At the DFT (LDA) level, the (1 1 0) intermetallic Zn3Al surface [P4/mmm] (9.8-Å-thick slab) shows a calculated band gap Eg of 0.00 eV. According to DFT (r2SCAN), a neutral N monovacancy (VN) (site 3 of 3) in Hf5TiC3N3 [P3m1] (36-atom supercell) has a near-Fermi-level density of states (DOS, window half-width ≈ 0.4 eV) of 0.250 states/eV per atom. According to DFT-PBEsol, the (010) surface of BeZnTe2 [Pna21] (8.2 Å film) has a surface energy of 0.37 J/m². According to GAM, a Sc dopant on a Ca site (ScCa) in tetragonal CaWO4 (1-in-8 replacement) has a total spin magnetic moment of the cell of 1 Bohr magnetons and a largest local spin magnetic moment μ_spin of 0.303 Bohr magnetons. According to DFT-PBEsol, a neutral Ca monovacancy (VCa) in CaLaAsSe [R3m] (28-atom supercell, elemental reference states) has a formation enthalpy of 5.48 eV. According to DFT (r2SCAN), Cu5NiAl6 [P2/m] (remark: doubtful) has a near-Fermi-level density of states (DOS, window half-width ≈ 0.4 eV) of 0.212 states/eV per atom. According to rMS-RPBEl, the (11-20) MgCd2Se2Te surface [P3m1] (6.6-Å-thick slab) has an electron affinity of 3.44 eV. According to r²SCAN+SOC, Nb3Cr [Fm-3m] has a near-Fermi-level density of states (DOS, window half-width ≈ 0.4 eV) of 1.244 states/eV per atom. At the OFR2 level, the (0 1 0) intermetallic RuNi5Al6 surface [Cmmm] (18.4-Å-thick slab) shows a near-Fermi-level density of states (DOS, window half-width ≈ 0.2 eV) of 0.484 states/eV per atom. At the SevenNet-l3i5 (machine-learned potential) level, ordered Hf3Te0.25S0.75 [P1] (remark: doubtful) shows an alloy formation enthalpy from the I-4 parent compounds Hf3Te and Hf3S of -2.725 meV per atom. According to PET-MAD-S 1.6 (machine-learned potential), a neutral Sr monovacancy (VSr) (site 2 of 2) in strontium arsenide (SrAs) [P-6m2] (arsenic-rich, 32 atoms/cell) has a formation enthalpy of 1.73 eV. According to DFT-PBEsol, the (0 1 0) facet of rubidium silver chloride (Rb2AgCl7) [C2/m] (10.3-Å-thick slab) has a surface energy of 0.12 J/m². At the DFT (r2SCAN) level, zirconium nickel germanide (ZrNi2Ge3) [I4/mmm] shows a heat of formation of -0.49 eV per atom. According to GAM, a neutral Hf vacancy in Hf2WIrO8 [Cmmm] (24-atom cell, from the pure elements) has a formation enthalpy of 6.55 eV. According to HSEsol, a (11-20)-oriented film of scandium indium sulfide (Sc2InS) (film thickness ~9 Å, plane indexed on the ordered lattice) has a near-Fermi-level density of states (DOS, window half-width ≈ 0.2 eV) of 0.505 states/eV per atom. According to hybrid DFT (HSE06), a (100) film of Na4InBr5 (about 14 Å thick ({310} on the underlying cubic axes)) has an electron affinity of 1.65 eV. At the r²SCAN+rVV10 level, neutral Rh on the Sn site (RhSn) in intermetallic CrRh2Sn [I4/mmm] (32-atom supercell, elemental reference states) (remark: doubtful: it includes the strain energy of another functional's geometry) shows a formation enthalpy of 2.24 eV. According to DFT (r2SCAN), intermetallic ZrVCu2Ga4 [P4mm] (remark: doubtful: the cells may be in different spin or electronic states, so their differences needn't come from the stated change) has an atomic volume of 15.2 Å³/atom. At the DFT-PBEsol level, magnesium tin antimonide (Mg4SnSb) [P4/mmm] shows a min. optical phonon freq. at Γ (imag. as negative) of 71.15 cm-1. According to EV93, a (100)-oriented film of intermetallic CaPd4In2 (thickness: approx. 8 Å, indexing: ordered cell, substitution: Pb for outermost In) has a WF of 3.65 eV. At the hybrid DFT (HSE06) level, Zn substituting for Pt in fluorite-type PtAl2 [Fm-3m] (6.25% Zn) shows a near-Fermi-level density of states (DOS, window half-width ≈ 0.4 eV) of 0.311 states/eV per atom. At the MACE-MPA-0 (machine-learned potential) level, a Nb dopant on a W site (NbW) (next to 8 W) in intermetallic TaW3 [P4/mmm] (1-in-24 replacement) shows a substitutional energy of -0.05 eV. At the DFT (r2SCAN) level, a Sn dopant on an Al site (SnAl) (next to 1 C and 3 N) in Al6C3N2 [R-3m] (1-in-24 replacement) shows a calculated largest energy gap near the Fermi level of 0.340 eV and a calculated ε(lowest unoccupied) − ε(highest occupied) of 0.000 eV. According to sX-LDA, lead zirconium selenide (PbZrSe3) [Pnma] has a calculated band gap Eg of 1.27 eV. According to HISS+SOC, the (100) surface of BaAgBi [P4/nmm] (7.5 Å film) has a calculated min. direct gap of 0.571 eV. At the r²SCAN+D3(BJ)-ATM level, the (1 1 0) intermetallic Ag8In3 surface [C2/m] (11.2-Å-thick slab) shows a WF of 4.03 eV. According to vdW-DF3-opt1, the (1 1 0) half-Heusler TiIrAs surface (6.2-Å-thick slab) has a WF of 4.39 eV. According to BEEF-vdW, the (0 1 0) facet of calcium cadmium antimonide (Ca2CdSb2) [Cmc21] (8.6-Å-thick slab) has an IP of 3.51 eV. At the HISS level, a W dopant on a Ti site (WTi) in hafnium titanium copper germanide (HfTiCu2Ge4) [P4mm] (1-in-4 replacement) shows a near-Fermi-level density of states (DOS, window half-width ≈ 0.4 eV) of 0.215 states/eV per atom. At the DFT (r2SCAN) level, Fr2Li2ZnHgSe4 [C222] shows an electron effective mass of 0.18 m0. According to hybrid DFT (HSE06), LaSeCl [Pnma] has a calculated largest energy gap near the Fermi level of 2.127 eV and a calculated ε(lowest unoccupied) − ε(highest occupied) of 2.127 eV. At the BEEF-vdW level, the (0 1 0) facet of barium lanthanum copper sulfide (BaLaCuS3) [P21/m] (8.1-Å-thick slab) (remark: doubtful: the result may have an error that comes from the set-up or the analysis) shows an electron affinity of 3.00 eV.